First-principles data

InGaZnO4 (amorphous, low density, 5.24 g/cm³), O atom (neighbours Ga at 2.00 Å (which has 5 O), Zn at 2.03 Å (5 O), Zn at 2.08 Å (4 O), In at 2.10 Å (4 O); 2.91 Å from the defect) at an O vacancy (charge +2; the missing O was bonded to 1 In, 1 Ga and 1 Zn; nearest metals In at 2.6 Å, Zn at 2.9 Å and Zn at 3.4 Å) by r2SCAN with a full core hole (remark: such values missed their lab check; a learned potential made the glass; includes a lasting rearrangement of the glass) -> shift of the onset of the O K-edge absorption (relative to the same atom without the defect) -1.36 eV, shift of the centroid of the O K-edge absorption (relative to the same atom without the defect) -0.31 eV